PBEsol run on TlBiSeTe [R3m], -3% biaxial strain in the (0001) plane, other dimensions held finished: energy difference ΔE with respect to the unstrained lattice = 17.50 meV per atom, average in-plane stress (tensile positive) = -3.151 GPa
PBE run on Ge2SiN4 [P21/m], +3% biaxial strain in the (001) plane, other dimensions held (remark: doubtful) finished: energy difference ΔE with respect to the unstrained lattice = 28.55 meV per atom
PET-MAD-S 1.6 (machine-learned potential) run on In2Al4N5P [P3m1], -1% biaxial strain in the (0001) plane finished: energy difference ΔE with respect to the unstrained lattice = 2.373 meV per atom, average in-plane stress (tensile positive) = -2.872 GPa
PBEsol run on iron palladium (FePd) [P6₃/mmc, No. 194], -1% isotropic strain within the (0001) plane (remark: doubtful) finished: energy difference ΔE with respect to the unstrained lattice = 3.223 meV per atom
MACE-MPA-0 (machine-learned potential) run on Pd₂Ni₆GeSi₇ [Pm, No. 6], uniaxially strained by -1.5% along [010] finished: energy difference ΔE with respect to the unstrained lattice = 0.579 meV per atom, σ_uniaxial (tensile > 0) = -0.960 GPa
PBE run on Ba₂CaWS₆ [I4/m, No. 87], -3% isotropic strain within the (001) plane finished: energy difference ΔE with respect to the unstrained lattice = 14.00 meV per atom, average in-plane stress (tensile positive) = -3.063 GPa
r2SCAN run on Ni₄SiGe₃ [Pmn2₁, No. 31], uniaxially strained by -3% along [001] (remark: doubtful) finished: energy difference ΔE with respect to the unstrained lattice = 4.753 meV per atom
PET-OMat-S (machine-learned potential) run on orthorhombic Sm-123, -3% biaxial (001) strain at constant perpendicular cell length finished: energy difference ΔE with respect to the unstrained lattice = 27.62 meV per atom, average in-plane stress (tensile positive) = -11.45 GPa
PET-OMat-S (machine-learned potential) run on TaNbAsP [Imm2], -3% biaxial strain in the (010) plane finished: energy difference ΔE with respect to the unstrained lattice = 24.72 meV per atom, average in-plane stress (tensile positive) = -8.082 GPa
PBE run on MgCdF₄ [Cmmm, No. 65], +3% isotropic strain within the (010) plane finished: energy difference ΔE with respect to the unstrained lattice = 14.56 meV per atom, average in-plane stress (tensile positive) = 5.796 GPa
PBE+D3 run on AlGaN₂ [P4/mmm, No. 123], uniaxially strained by -0.5% along [110] finished: energy difference ΔE with respect to the unstrained lattice = 0.206 meV per atom, σ_uniaxial (tensile > 0) = -1.450 GPa
SevenNet-0 (machine-learned potential) run on T1-phase NaNbO3 [Cmcm], -3% biaxial strain in the (001) plane finished: energy difference ΔE with respect to the unstrained lattice = 17.53 meV per atom, average in-plane stress (tensile positive) = -7.722 GPa
rigid-ion Morse (force field) run on TiGe₂O₆ [C2, No. 5], -1% isotropic strain within the (010) plane finished: energy difference ΔE with respect to the unstrained lattice = 0.352 meV per atom, average in-plane stress (tensile positive) = -0.319 GPa
PET-MAD-S 1.6 (machine-learned potential) run on LaPbAlTiO₆ [P4₂/mmc, No. 131], -3% biaxial (001) strain at constant perpendicular cell length finished: energy difference ΔE with respect to the unstrained lattice = 31.46 meV per atom, average in-plane stress (tensile positive) = -15.87 GPa
PET-MAD-S 1.6 (machine-learned potential) run on hafnium zirconate (HfZrO₄) [P-4m2, No. 115], +2.4% biaxial (100) strain at constant perpendicular cell length finished: energy difference ΔE with respect to the unstrained lattice = 15.35 meV per atom, average in-plane stress (tensile positive) = 8.380 GPa
PET-OMat-S (machine-learned potential) run on Ta₂NbMoCo₈ [P3m1, No. 156], under uniaxial strain of +1.6% in the [0001] direction, other dimensions fixed finished: energy difference ΔE with respect to the unstrained lattice = 3.219 meV per atom, σ_uniaxial (tensile > 0) = 4.987 GPa
PET-OMat-S+D3(BJ) (machine-learned potential) run on Bi₃SbTe₆ [R3m, No. 160], +1% biaxial (001) strain at constant perpendicular cell length finished: energy difference ΔE with respect to the unstrained lattice = 1.794 meV per atom, average in-plane stress (tensile positive) = 0.840 GPa
PET-MAD-S 1.6 (machine-learned potential) run on W₃MoO₁₂ [P4/mmm, No. 123], uniaxially strained by -3% along [100] finished: energy difference ΔE with respect to the unstrained lattice = 24.38 meV per atom, σ_uniaxial (tensile > 0) = -20.54 GPa
PET-OMat-S (machine-learned potential) run on Ti2TaWAl8 [Imm2], +1.5% uniaxial strain along [100], other dimensions held finished: energy difference ΔE with respect to the unstrained lattice = 1.832 meV per atom, σ_uniaxial (tensile > 0) = 2.459 GPa
PBEsol run on matlockite-type BaFBr [P4/nmm, No. 129], under uniaxial strain of +2.4% in the [110] direction, other dimensions fixed finished: energy difference ΔE with respect to the unstrained lattice = 2.602 meV per atom, σ_uniaxial (tensile > 0) = 1.613 GPa
MACE-MPA-0 (machine-learned potential) run on WB4 [Immm], +0.75% biaxial strain in the (001) plane finished: energy difference ΔE with respect to the unstrained lattice = 1.207 meV per atom, average in-plane stress (tensile positive) = 2.986 GPa
PBEsol run on In3AsSb2 [Imm2], +1.5% biaxial strain in the (001) plane finished: energy difference ΔE with respect to the unstrained lattice = 2.628 meV per atom, average in-plane stress (tensile positive) = 0.853 GPa
MACE-MPA-0 (machine-learned potential) run on GaAlO3 [R32], -3.6% biaxial strain in the (10-10) plane finished: energy difference ΔE with respect to the unstrained lattice = 32.12 meV per atom, average in-plane stress (tensile positive) = -15.76 GPa
Tersoff (force field) run on silicon(IV) oxide (SiO₂) [Pna2₁, No. 33], under uniaxial strain of +3.6% in the [001] direction, other dimensions fixed finished: energy difference ΔE with respect to the unstrained lattice = 7.536 meV per atom, σ_uniaxial (tensile > 0) = 4.314 GPa
MACE-MPA-0 (machine-learned potential) run on SrPbTi₂O₆ [Fm-3m, No. 225], +2% biaxial (001) strain at constant perpendicular cell length finished: energy difference ΔE with respect to the unstrained lattice = 11.81 meV per atom, average in-plane stress (tensile positive) = 7.227 GPa
rigid-ion Morse (force field) run on benitoite (BaTiSi₃O₉), -0.5% isotropic strain within the (10-10) plane finished: energy difference ΔE with respect to the unstrained lattice = 0.504 meV per atom, average in-plane stress (tensile positive) = -1.189 GPa
PET-MAD-S 1.6 (machine-learned potential) run on InGaAl3As5 [R3m], +0.75% biaxial strain in the (0001) plane finished: energy difference ΔE with respect to the unstrained lattice = 1.128 meV per atom, average in-plane stress (tensile positive) = 1.019 GPa
LDA run on YSc4N5 [C2/m], -1% biaxial strain in the (001) plane finished: energy difference ΔE with respect to the unstrained lattice = 3.393 meV per atom, average in-plane stress (tensile positive) = -4.878 GPa
PET-OMat-S (machine-learned potential) run on LiPdGaF₆ [P-31c, No. 163], +2% biaxial (0001) strain at constant perpendicular cell length finished: energy difference ΔE with respect to the unstrained lattice = 4.803 meV per atom, average in-plane stress (tensile positive) = 3.071 GPa
MACE-MPA-0 (machine-learned potential) run on Sr₂HfTiO₆ [Pmm2, No. 25], under uniaxial strain of +2.25% in the [100] direction, other dimensions fixed finished: energy difference ΔE with respect to the unstrained lattice = 5.953 meV per atom, σ_uniaxial (tensile > 0) = 6.098 GPa
PBE run on SnSi4 [Cm], +1% biaxial strain in the (010) plane finished: energy difference ΔE with respect to the unstrained lattice = 2.375 meV per atom, average in-plane stress (tensile positive) = 1.633 GPa
r2SCAN run on pre-perovskite lead titanium oxide [I4/m, No. 87], +1.2% isotropic strain within the (001) plane finished: energy difference ΔE with respect to the unstrained lattice = 0.905 meV per atom, average in-plane stress (tensile positive) = 1.073 GPa